When Hg2InBi5 in Cm is calculated with r²SCAN+rVV10, the volume is 30.1 Å³/atom.
When the (10-11) facet of SnRbP in P6_3mc is calculated with r²SCAN+rVV10 (remark: may be polar), the surface energy is 0.60 J/m2.
We ran r²SCAN on stannite SnFeCu2Te4 and found that its net magnetic moment is 0.00 μB/atom.
We ran G0W0 from r²SCAN on Ge2AsTe4 in C2/m and found that its narrowing of the bands at the Fermi level by G0W0 from r2SCAN is -3 %, its occupied bandwidth by G0W0 from r2SCAN is 5.63 eV and its quasiparticle weight Z at the Fermi level by G0W0 from r2SCAN is 0.721.